Cs2LiBiCl6 (P4/mmm, No. 123)
functional: PET-OMat-S (machine-learned potential)
lowest optical phonon at the zone centre (negative if imaginary): -125.0 cm⁻¹

hexagonal Ag2O (P-3m1), +4.5% biaxial strain in the (0001) plane, other dimensions held
functional: PBEsol
density of states within about 0.2 eV of the Fermi level: 0.661 states/eV per atom
mean Fermi velocity: 3.575 10⁵ m/s
energy relative to the unstrained cell: 33.68 meV/atom
mean in-plane stress, positive in tension: 8.093 GPa

Cu2NI (I-4m2, No. 119)
functional: PET-MAD-S 1.6 (machine-learned potential)
volume: 19.8 Å³ per atom

alpha-quartz SiO2 (P3221, No. 154)
functional: BKS (force field)
energy relative to the P6322 structure: -83.25 meV/atom